Calculated properties

zinc-blende GaAs (F-43m), Cu on Ga's site next to Se on As's site, charge -1, atom: Se with 1 Cu at 2.46 Å and 3 Ga at 2.50 Å, part of the defect by PBEsol ΔSCF on r2SCAN geometries (remark: such values missed their lab check, which had only other elements; one k-point can split like atoms by about 0.3 eV) → Se 3d core-level binding energy shift relative to substitutional Se on the As site in charge state +1 -0.64 eV
2H-tungsten diselenide, complex formed by a molybdenum substitutional on tungsten and hydrogen in an interstitial position, 2H polytype, at the measured lattice, charge +1, atom: Se with 2 W at 2.52 Å and 1 Mo at 2.53 Å, 2.5 Å from the defect by PBEsol ΔSCF on r2SCAN geometries (remark: such values missed their lab check, which had only other elements) → change in selenium 3d binding energy from its perfect-crystal value 0.35 eV
zinc-blende ZnSe (F-43m), Al on Zn's site next to Li on Zn's site, charge 0, atom: Se with 1 Al at 2.37 Å, 2 Zn at 2.46 Å and 1 Li at 2.51 Å, 2.4 Å from the defect by PBEsol ΔSCF on r2SCAN geometries (remark: such values missed their lab check, which had only other elements) → change in selenium 3d binding energy from its perfect-crystal value 0.03 eV